Computed values

## Al4P3As [Cm]
HSE06@PBE results
calculated band gap: 2.16 eV

## cadmium tin oxide CdSnO2 [P4mm], fixed MgSnO2 cell
DFT-r2SCAN results
calculated band gap: 0.67 eV

## rubidium silver bismuth chloride [P4/mmm], pressurized to 2 GPa
DFT-PBE results
calculated band gap: 0.00 eV

## Mg2NiCd2Zn [F222], +2% uniaxial strain along [100]
DFT-PBEsol results
calculated band gap: 0.00 eV

## Si5GeN8 [Pm], -1.5% equibiaxial strain in (001)
DFT (LDA) results
calculated band gap: 3.98 eV

## Hf3TiS8 [P-4m2]
vdW-DF-cx results
calculated band gap: 0.33 eV

## mercury zinc selenide HgZnSe2 [P3m1], -1.6% equibiaxial strain in (10-10)
DFT-HSE06 results
calculated band gap: 0.78 eV

## silver bismuth sulfide [R-3m], starting from the R-3m structure
HSE06@PBE results
calculated band gap: 1.07 eV
experiment: AgBiS2 (phase not stated): band gap 0.9 eV (reflectivity)

## CoWP [Pnma], -1.2% biaxial strain in the (001) plane
DFT-PBE results
calculated band gap: 0.00 eV

## perovskite yttrium chromite, spin polarisation off
AM05 results
calculated band gap: 0.00 eV

## Pb2SiGe3 [P3m1]
DFT-PBEsol results
calculated band gap: 0.00 eV

## Sn3HfS4Se4, ultrathin sheet
SCAN results
calculated band gap: 0.56 eV